First-principles data

| Crystal | Space group | System | Functional | Remark | Result |
|---|---|---|---|---|---|
| low quartz (SiO2) | - | Sn–Al defect pair (Sn_Si–Al_Si), N↑ − N↓ equivalent to 1 μB at q = 0 and 0 μB at q = -1 | HISS | the pair isn't bound at some charges; such values missed their lab check | E_rel (q = 0, from the q = -1 geometry) 1.31 eV; Huang–Rhys factor S for relaxation in charge state 0 from the geometry of charge state -1 35; effective phonon frequency ħΩ for charge state 0 in the 0/-1 configuration coordinate diagram 30 meV; E_rel (q = -1, from the q = 0 geometry) 1.56 eV; Huang–Rhys factor S for relaxation in charge state -1 from the geometry of charge state 0 36; effective phonon frequency ħΩ for charge state -1 in the 0/-1 configuration coordinate diagram 37 meV |
| alpha-Al2O3 | - | vacancy–Ga defect pair (V_O–Ga_Al), N↑ − N↓ equivalent to 1 μB at q = -1 and 0 μB at q = -2 | DD-r²SCAN | such values missed their lab check | E_rel (q = -1, from the q = -2 geometry) 1.59 eV; Huang–Rhys factor S for relaxation in charge state -1 from the geometry of charge state -2 45; effective phonon frequency ħΩ for charge state -1 in the -1/-2 configuration coordinate diagram 29 meV; E_rel (q = -2, from the q = -1 geometry) 1.59 eV; Huang–Rhys factor S for relaxation in charge state -2 from the geometry of charge state -1 45; effective phonon frequency ħΩ for charge state -2 in the -1/-2 configuration coordinate diagram 29 meV |
| c-Si | - | Si–Bi defect pair (Si_i–Bi_Si), total magnetic moment 0 μB for q = +1 and 1 μB for q = 0, metastable configuration at q = 0 | DD-r²SCAN | such values missed their lab check | E_rel (q = +1, from the q = 0 geometry) 0.07 eV; Huang–Rhys factor S for relaxation in charge state +1 from the geometry of charge state 0 4.1; effective phonon frequency ħΩ for charge state +1 in the +1/0 configuration coordinate diagram 18 meV; E_rel (q = 0, from the q = +1 geometry) 0.07 eV; Huang–Rhys factor S for relaxation in charge state 0 from the geometry of charge state +1 3.9; effective phonon frequency ħΩ for charge state 0 in the +1/0 configuration coordinate diagram 18 meV |
| 4H-SiC | - | vacancy–N defect pair (V_Si–N_C), at the h site of C and the k site of Si, spin moment 1 μB in charge state 0 and 2 μB in charge state -1 | r2SCAN | may be a broken-symmetry spin state; such values missed their lab check | E_rel (q = 0, from the q = -1 geometry) 0.24 eV; Huang–Rhys factor S for relaxation in charge state 0 from the geometry of charge state -1 3.4; effective phonon frequency ħΩ for charge state 0 in the 0/-1 configuration coordinate diagram 58 meV; E_rel (q = -1, from the q = 0 geometry) 0.24 eV; Huang–Rhys factor S for relaxation in charge state -1 from the geometry of charge state 0 3.4; effective phonon frequency ħΩ for charge state -1 in the 0/-1 configuration coordinate diagram 58 meV |
| HfZrO4 | Pc, No. 7 | F incorporated on the O sublattice, O site, 1 Hf + 2 Zr neighbours at a mean 2.11 Å, net moment 1 μB at charge 0 and 0 μB at charge -1 | HISS | such values missed their lab check | E_rel (q = 0, from the q = -1 geometry) 1.45 eV; Huang–Rhys factor S for relaxation in charge state 0 from the geometry of charge state -1 50; effective phonon frequency ħΩ for charge state 0 in the 0/-1 configuration coordinate diagram 25 meV; effective phonon frequency ħΩ for charge state -1 in the 0/-1 configuration coordinate diagram 28 meV |
| monoclinic HfO2 | - | Si–C defect pair (Si_Hf–C_O), at the O site with 4 Hf neighbors (average distance 2.20 Å), spin moment 0 μB in the +2 charge state and 1 μB in the +1 charge state, with the +2 charge state in a metastable structure | HSE06 | it has rearranged away from the named sites; one charge is never the lowest (negative U); such values missed their lab check | E_rel (q = +2, from the q = +1 geometry) 1.26 eV; Huang–Rhys factor S for relaxation in charge state +2 from the geometry of charge state +1 33; effective phonon frequency ħΩ for charge state +2 in the +2/+1 configuration coordinate diagram 33 meV; E_rel (q = +1, from the q = +2 geometry) 1.26 eV; Huang–Rhys factor S for relaxation in charge state +1 from the geometry of charge state +2 34; effective phonon frequency ħΩ for charge state +1 in the +2/+1 configuration coordinate diagram 31 meV |
| beta-Si3N4 | P63/m | B on Si's site next to C on Si's site, net spin 1 μB at charge 0 and 0 μB at charge -1, in a metastable form at charge -1 | HISS | the pair isn't bound at some charges; such values missed their lab check | E_rel (q = 0, from the q = -1 geometry) 0.99 eV; Huang–Rhys factor S for relaxation in charge state 0 from the geometry of charge state -1 13; effective phonon frequency ħΩ for charge state 0 in the 0/-1 configuration coordinate diagram 70 meV; E_rel (q = -1, from the q = 0 geometry) 1.04 eV; Huang–Rhys factor S for relaxation in charge state -1 from the geometry of charge state 0 12; effective phonon frequency ħΩ for charge state -1 in the 0/-1 configuration coordinate diagram 77 meV |